With HSE, we obtain for the (11-20) surface of PdCu2Sn2 [P-6m2] (8.8 Å film) a work function of 4.60 eV.

With GGA-PBEsol, we obtain for a slab model of the (11-20) surface of zirconium tungsten vanadium carbide Zr2WVC4 (about 8 Å thick, with Hf for the outermost Zr) a work function of 3.83 eV.

Calculations on a slab model of the (001) surface of intermetallic Fe4Zn3 (about 10 Å thick ({100} on the underlying cubic axes), with In for the outermost Zn) with SCAN+rVV10 yield a work function of 4.10 eV.

With BEEF-vdW, we obtain for intermetallic Hf4NbZn5(1 0 1) surface [P4/mmm, no. 123] (13.0 Å film) a work function of 4.16 eV.

With DFT-LDA, we obtain for the (1 0 0) face of copper germanide Cu8Ge [I4/mmm, no. 139] (3.8 Å film) a work function of 4.56 eV.

Calculations on intermetallic Zr2CoGa(0 1 0) surface [P2_1/m, no. 11] (11.3 Å film) with HSE yield a work function of 3.89 eV.

With GGA-PBEsol, we obtain for intermetallic Nb5W4Al(1 0 1) surface [P4/mmm, no. 123] (6.4 Å film) a work function of 3.99 eV.

With MS1, we obtain for intermetallic BaSr2Cu(11-20) surface [R-3m, no. 166] (8.7 Å film) a work function of 2.41 eV.

With HSE, we obtain for intermetallic Sr2PdAl(11-20) surface [R3m, no. 160] (13.1 Å film) a work function of 2.83 eV.

With vdW-DF-C09, we obtain for intermetallic La3CoAl3Sn2(10-10) surface [P-62m, no. 189] (19.2 Å film) a work function of 2.85 eV.

Calculations on intermetallic Y5NiAu4(1 1 0) surface [P4/mmm, no. 123] (7.5 Å film) with r2SCAN+rVV10 yield a work function of 3.37 eV.

With GGA-PBEsol, we obtain for the (110) surface of Sc2S [P4/nmm] (10.2 Å film) a work function of 3.10 eV.

Calculations on a slab model of the (11-20) surface of intermetallic Fe6Co (about 10 Å thick ({321} on the underlying cubic axes), with Mn for the outermost Fe) with r²SCAN yield a work function of 4.19 eV.

With HSE03, we obtain for the (1 0 0) face of strontium silver zinc silicide SrAgZnSi2 [I-4m2, no. 119] (6.4 Å film) a work function of 3.78 eV.

With HSE03, we obtain for the (0001) face of iron arsenide Fe3As [P6_3/mmc, no. 194] (8.4 Å film) a work function of 4.42 eV.

Calculations on the (11-20) face of yttrium hafnium phosphide YHfP2 [R-3m, no. 166] (3.8 Å film) with r2SCAN+SOC yield a work function of 3.31 eV.

With r²SCAN, we obtain for Ti5C4O(0 0 1) surface [Immm, no. 71] (7.6 Å film) a work function of 3.56 eV.

Calculations on intermetallic Sr6MgAg(1 0 0) surface [I4/mmm, no. 139] (8.6 Å film) with HSE yield a work function of 2.64 eV.

With HISS, we obtain for a slab model of the (11-20) surface of intermetallic Ag5Al (about 9 Å thick ({110} on the underlying cubic axes), with Au for the outermost Ag) a work function of 4.73 eV.

Calculations on the (110) surface of CaScHf2N4 [Imma] (6.9 Å film) with r2SCAN+D3(BJ)-ATM yield a work function of 1.98 eV.

Calculations on intermetallic Ti3Nb2Ru5(1 0 1) surface [P4/mmm, no. 123] (9.0 Å film) with HSE yield a work function of 3.83 eV.

Calculations on intermetallic NpPt(0 1 0) surface [Cmcm, no. 63] (15.4 Å film) with GGA-PBEsol yield a work function of 3.06 eV.

With v2-sregTM, we obtain for a slab model of the (110) surface of intermetallic MgY2Au (about 8 Å thick, with Pd for the outermost Au) a work function of 3.50 eV.

With HSE, we obtain for intermetallic Mg2Sc2Zr(0 0 1) surface [I4/mmm, no. 139] (11.0 Å film) a work function of 3.01 eV.

With HLE17, we obtain for intermetallic Mg8Pt2Bi3(1 1 0) surface [Cmmm, no. 65] (15.3 Å film) a work function of 3.90 eV.

Calculations on the (10-11) face of hafnium nitride Hf5N4 [R-3m, no. 166] (11.0 Å film) with GGA-PBEsol yield a work function of 3.95 eV.

Calculations on Nb2CSb(11-20) surface [R-3m, no. 166] (11.4 Å film) with BLYP yield a work function of 3.49 eV.

Calculations on NbSiSb(1 0 0) surface [P4/nmm, no. 129] (7.3 Å film) with AM05 yield a work function of 4.12 eV.

Calculations on intermetallic In4Sn5(0 1 0) surface [C2/m, no. 12] (7.2 Å film) with r²SCAN yield a work function of 4.10 eV.

With HSE, we obtain for intermetallic Pt3Zn2(10-11) surface [R-3m, no. 166] (7.3 Å film) a work function of 4.85 eV.

Calculations on a neutral S vacancy (next to 1 Sn and 2 Ta) in a sheet of TiSn2TaS8 (36-atom cell) with HSE (remark: doubtful) yield a work function of 5.44 eV.

In experiments on Ti (P63/mmc), the work function is 4.33 eV (clean surface in vacuum). Calculations on omega-phase Ti(10-11) surface (6.8 Å film) with GGA-PBEsol yield a work function of 4.10 eV.